Computed values

MS2 run on WNBr, sheet (remark: doubtful) finished: electron work function = 5.20 eV
r2SCAN run on WZrS4, ultrathin sheet finished: electron work function = 6.22 eV
PBEsol run on C, sheet, +4.8% uniaxial strain in its plane, at right angles to a shortest lattice vector, other dimensions held (remark: doubtful) finished: electron work function = 4.49 eV
PBE run on MoTaSe4, ultrathin sheet finished: electron work function = 5.42 eV
WC run on GeSSe, ultrathin sheet (remark: doubtful) finished: electron work function = 5.89 eV
LDA run on GeSb2Se4, ultrathin sheet, ε_biax = +1.2% in plane (remark: doubtful) finished: electron work function = 5.26 eV
PBE run on HfTaSe4, ultrathin sheet, ε_biax = -1.5% in plane finished: electron work function = 4.80 eV
PBEsol run on HfSeTe, sheet (remark: doubtful) finished: electron work function = 4.79 eV
PBE run on ordered NbSe1.5S0.5, ultrathin sheet (remark: doubtful) finished: electron work function = 5.66 eV
PBE run on VOCl (vanadium oxymonochloride), ultrathin sheet finished: electron work function = 5.09 eV
PBE run on NbSeTe, ultrathin sheet (remark: doubtful) finished: electron work function = 5.28 eV
rev-vdW-DF2 run on ReSTe, ultrathin sheet (remark: doubtful) finished: electron work function = 4.82 eV
RPBE run on TiSTe, ultrathin sheet, ε_biax = +1% in plane (remark: doubtful) finished: electron work function = 4.94 eV
rev-vdW-DF2 run on GeSc2Se2Te2, sheet, -0.5% biaxial strain in its plane (remark: doubtful) finished: electron work function = 5.26 eV
PBE run on ordered ZrSe1.5S1.5, ultrathin sheet, ε_biax = -2% in plane (remark: doubtful) finished: electron work function = 4.86 eV
r2SCAN run on ReSSe, ultrathin sheet finished: electron work function = 4.53 eV